At the PET-OMat-S (machine-learned potential) level, Na2Au2Ba2TeSe3 in P1 shows a heat of formation of -1.17 eV/atom.
According to DFT-LDA, BaAu<sub>2</sub>Te<sub>2</sub> (barium gold telluride) in I4/mmm has a heat of formation of -0.61 eV/atom.
According to rVV10, LuSbCl<sub>6</sub> in C2 has a heat of formation of -1.73 eV/atom.
According to MS-PBEl, VMoGe4 in C2/m (remark: doubtful: it includes the strain energy of another functional's geometry) has a heat of formation of -0.23 eV/atom.